{"compound": "cubic perovskite BaNiO3", "space_group": "Pm-3m", "system": "on the lattice of SrNiO3", "method": "HSE12s", "computed VBM–CBM gap [eV]": 0.00}
{"compound": "AlPtCo5W", "space_group": "No. 38", "method": "DFT (LDA)", "remark": "doubtful: it includes the strain energy of another functional's geometry", "formation enthalpy [eV per atom]": -0.19}